- perovskite polymorph of LaLuO3, film orientation: (001), biaxial strain: -1%, SG: P21/m: r2SCAN+rVV10 (remark: not checked against measurements; 4f levels left out) share of O in the valence band edge 0.89, share of Lu in the valence band edge 0.07, share of La in the conduction band edge 0.68, share of Lu in the conduction band edge 0.29
- low-cristobalite SiO2 (101) facet terminated by single silanols at 4.9/nm², C atom (in a molecule with no bond to the surface; bonded to H and 2 O) of intact adsorbed HCOOH, at a coverage of 0.61/nm²: HSE06 ΔSCF on r2SCAN+rVV10 geometries (remark: its lab check passed, but had no case like this; less sure, as electrons probably drifted into a level that the hole pulls down) core-level C 1s binding energy (from the vacuum level of the adsorbate-free surface, calibrated to one measured line) 295.77 eV
- amorphous InGaZnO4 quenched at 270 K/ps, O atom (bonded to 1 In, 1 Ga and 2 Zn; 2.92 Å from the defect) at interstitial H (charge -1; as H on metal; nearest metals In at 1.8 Å, In at 2.8 Å, Zn at 3.1 Å, Ga at 3.1 Å and Zn at 3.3 Å): r2SCAN (remark: such values missed their lab check; a learned potential made the glass; usually not the lowest form at this charge) quadrupole coupling C_Q of ¹⁷O 3.80 MHz, field-gradient asymmetry η 0.66
- monoclinic hafnium(IV) oxide [P21/c], iridium replacing hafnium, charge state -1: r2SCAN (remark: such values missed their lab check) initial-state O 1s binding-energy shift from the perfect crystal (one atom 2.9 Å from the defect's centre) -0.93 eV, initial-state O 1s binding-energy shift from the perfect crystal (one atom 3.4 Å from the defect's centre) -0.15 eV, initial-state O 1s binding-energy shift from the perfect crystal (one atom 3.6 Å from the defect's centre) -0.17 eV, initial-state O 1s binding-energy shift from the perfect crystal (one atom 5.3 Å from the defect's centre) -0.30 eV, initial-state O 1s binding-energy shift from the perfect crystal (one atom 5.5 Å from the defect's centre) -0.27 eV
- H–Si(100)(2×1) with one Si–H bond per dimer atom, C atom (in C3H8N; bonded to 3 H and C) of the adsorbed product of the step Si-H* + Hf(NEtMe)4 → Si-NEtMe* + HfH(NEtMe)3, at a coverage of 0.85/nm²: r2SCAN+rVV10 (remark: the product may have lower forms) bond length C-H 1.09 Å, bond length C-C 1.52 Å, height above the adsorbate-free surface's top heavy atom 3.2 Å
- H loss from adsorbed CH3NCH to give CH3NC* and H* on β-Mo2N(001) with Mo/N termination: harmonic transition-state theory on optB88-vdW//rev-vdW-DF2 (remark: the same calculation in rev-vdW-DF2 missed its lab check on barriers) log10 of the forward rate constant in s⁻¹ (200 °C) 8.2, log10 of the forward rate constant in s⁻¹ (300 °C) 9.1, log10 of the forward rate constant in s⁻¹ (400 °C) 9.8, log10 of the backward rate constant in s⁻¹ (300 °C, per site at unit coverages) 8.4
- ion-pair production in the gas phase (e + MoF4Cl → MoF3Cl⁺ + F⁻ + e): B2GP-PLYP-D3(BJ)//ωB97X-D3(BJ) (remark: not checked against measurements) thermochemical threshold energy at 0 K 9.77 eV
- a-LaAlO3, reaction La-O + H2O → La-OH + H-O of one molecule with one La-O bond, for one 2.5 Å bond chosen for a low-energy transition state, attacked La bonded to 6 O, leaving O bonded to 1 Al and 3 La at 91°, 111° and 141° to that bond: PBE0-D3(BJ) on r2SCAN+rVV10 geometries (remark: the same calculation in r2SCAN+rVV10 missed its lab check on reaction energies; a learned potential made the glass; other bonds change too; the search is unsure in glasses with a metal; the attacked bond doesn't fully break) reaction energy (from the free gas and the empty glass, negative if favourable) -1.48 eV
- gaseous W(NH2)3, name: triamidotungsten: ωB97M-V//ωB97X-D3(BJ) W 5d share of the orbital emptied by vertical ionization 92 %, H 1s share of the orbital emptied by vertical ionization 6 %, root-mean-square radius of the orbital emptied by vertical ionization 1.3 Å
- bare Ru(0001), reaction HfCp(NMe2)3 → C11H22HfN3* + H* (by C-H scission; HfCp(NMe2)3 = (cyclopentadienyl)tris(dimethylamido)hafnium) at a full inhibitor layer of iodoethane (bound by EtI → C2H4* + I* + ½ H2; 2.5 per nm²), less one molecule per cell,, 1.57 nm² cell, gas at 10 Pa: transition-state theory on optB88-vdW//r2SCAN+rVV10 (remark: not checked against measurements; assumes that the H is carried off; with estimated vibrations) log10 of the net rate per site in s⁻¹, ignoring competing reactions (150 °C) 2.6, log10 of the net rate per site in s⁻¹, ignoring competing reactions (250 °C) 3.0, log10 of the net rate per site in s⁻¹, ignoring competing reactions (350 °C) 1.5
- CsCl-type nickel monoaluminide, vacancy on the nickel sublattice: PBEsol (remark: not checked against measurements) relaxation volume -3.1 Å³, slope of the formation energy with tensile biaxial strain in the (001) plane 23 meV/%, slope of the formation energy with tensile strain under uniaxial stress along [100] 7 meV/%
- CH2CHC(a) → CHCHC(a) + H(a) on the Co(0001) facet: rev-vdW-DF2 (remark: this method missed its lab check) activation barrier from the adsorbed reactant 0.45 eV
- Ge(100)-(2×1):H,OH (one of each per dimer, OH at the same end of every dimer in a row), band of the O-H stretch of OH bonded to Ge (the higher in wavenumber of 2 such; one mode per cell) at the reacting site after the step O-H* + HfCl4 → O-HfCl3* + HCl, simulation cell of 1.3 nm²: rev-vdW-DF2 (remark: the product may have lower forms) mean length of the stretching bonds 0.975 Å
- Pt [Fm-3m], free-standing 0.39 nm thick (100) film, 2 atomic layers, 300 K, current along [011]: PBEsol + non-self-consistent spin-orbit coupling (remark: not checked against measurements) ballistic conductance per width 6.68 G₀/nm, ballistic conductance per cross-sectional area 1.32 ×10¹⁵ S/m², ratio to the bulk's ballistic conductance per area 0.749, ratio to the bulk's conductivity (at the same constant relaxation time) 0.522
- gaseous SnH(NH2)3⁻, doublet, anion of: triamidohydridotin: ωB97X-D3(BJ) (remark: the ion is at best metastable) highest Hirshfeld spin population on one amido ligand 0.24
- alpha-AlF3(11-20), reaction Al* + F* + H2(g) → AlH* + HF(g) at a top Al atom (originally bonded to 5 F), cell area 1.39 nm²: r2SCAN+rVV10 (remark: not checked against measurements) reaction energy of the ligand's uptake 1.78 eV
- Cu(111) slab with adsorbed Al(acac)(CH3), acac: acetylacetonate: rev-vdW-DF2 (remark: this method missed its lab check) formation energy (against Al(s), CH4(g), H2O(g) and H2(g)) 2.96 eV
- GaAs [F-43m], Mg on Ga's site at the As core of the Lomer edge dislocation, Burgers vector 1/2⟨110⟩, line along ⟨110⟩, glide plane (001), core structure: 5/7 ring, one defect per 16.0 Å of line: HSE06 on r2SCAN geometries (remark: the same calculation in r2SCAN missed its lab check in Si; includes the potential of a charged line, which depends on the cell; the crystal between the cell's cores is strongly sheared) binding energy to the dislocation (positive if they attract, charge -1) 1.25 eV
- Ta_Rh at the Σ3 (112)[1-10] STGB in CsCl-type RhAl, solute concentration at the boundary of 1 atom/0.87 nm²: RPBE (remark: not checked against measurements) Rice-Wang change in the work of separation per solute atom (negative if embrittling) (solute left where the cleavage finds it) 0.87 eV
- alpha-quartz germanium(IV) oxide, oxygen divacancy, charge -1, spin 1/2, about C2 symmetry, nucleus: O with 2 Ge at 1.72 to 1.80 Å, 3.78 Å from the atom with the most spin, mean of 2 alike: HSE06 isotropic ¹⁷O hyperfine coupling a -47.7 MHz, axial ¹⁷O hyperfine coupling b (A∥ = a + 2b) -6.54 MHz, quadrupole coupling eQVzz/h of ¹⁷O -7.37 MHz, field-gradient asymmetry η 0.60, net spin on the atom (in its Voronoi cell) 0.042 electrons, net s spin on the atom (in its PAW sphere) 0.005 electrons
- step H2* + F* → HF* + H* on the (321) facet of Mo: rev-vdW-DF2 (remark: this method missed its lab check) activation barrier from the separately adsorbed reactants 1.39 eV
- gaseous ZrCp2Me2⁺, doublet, cation of: bis(cyclopentadienyl)dimethylzirconium: ωB97X-D3(BJ) shortest Zr-C distance (center to ligand) 2.236 Å, longest Zr-C distance (center to ligand) 2.590 Å, C-Zr-C angle 90 degrees, smallest C-Zr-Cp angle 103 degrees, largest C-Zr-Cp angle 109 degrees, Cp-Zr-Cp angle 134 degrees
- vacant O site in a stack of non-crystalline ZrO2 between TiN(001) contacts with 5.2×10¹⁴ more O atoms per cm², within the amorphous ZrO2 layer, d = 5.9 Å from the electrode's outermost plane, interface 2, 4 Zr neighbours, 8.6×10¹³ cm^-2: HSE06 (remark: one site in one model; includes a wider rearrangement of the stack; a lone defect's would differ; not checked against measurements) formation energy at the electrode's Fermi level (against O2 molecules) 3.23 eV, scavenging energy to move this site's O into the electrode (negative if favourable) (on an inner site of the electrode's N, which is pushed towards the interface or into it) 3.06 eV, scavenging energy to move this site's O into the electrode (negative if favourable) (in a vacancy of N that the electrode already has) -1.11 eV, energy to move this site's O to the nearer interface (negative if favourable) 2.00 eV
- the aqueous cleavage of the Si-O bond of Si(CH3)3-OSiH3 (a cluster model of a low-k organosilicate) by H3PO4 with H3O⁺, 3 further explicit waters, etchant at 1 mol/L, its parts already together, direct path with no adduct: PBE0-D3(BJ)/SMD//B3LYP-D4 (remark: this method missed its lab check; the change with temperature is unreliable) log10 of the Eyring rate per bond in s⁻¹ (80 °C, 1 mol/L of preassociated etchant) -1.8, log10 of the Eyring rate per bond in s⁻¹ (160 °C, 1 mol/L of preassociated etchant) -0.8